Simulation summary

Q: What does r2SCAN meta-GGA give for a Zn atom (bonded to 4 O; 3.67 Å from the defect) at interstitial H (charge -1; as H on metal; nearest metals Zn at 1.7 Å, Zn at 1.7 Å, Zn at 2.6 Å, In at 2.6 Å and In at 3.3 Å) in amorphous ternary oxide containing indium and zinc in a mole ratio of 1 to 5 (remark: such values missed their lab check; a learned potential made the glass; usually not the lowest form at this charge)?
A: The quadrupole coupling C_Q of ⁶⁷Zn is -22.7 MHz and the field-gradient asymmetry η is 0.60.

Q: What does HSE06 on r²SCAN geometries give for a Zn atom (bonded to 4 O; 3.55 Å from the defect) at an O vacancy with one H 4.1 Å away (charge -1; as H on metal; the missing O was bonded to 2 Ga and 1 Zn; the metals nearest to the vacant site are In at 2.0 Å, In at 2.1 Å, In at 2.4 Å, Ga at 2.8 Å and Ga at 3.5 Å) in amorphous InGaZnO₄ (remark: such values missed their lab check; a learned potential made the glass; it may ionize in a larger cell; metals trap two of the electrons, and in HSE06 such forms are almost never as stable as charge +1)?
A: The quadrupole coupling C_Q of ⁶⁷Zn is 25.2 MHz.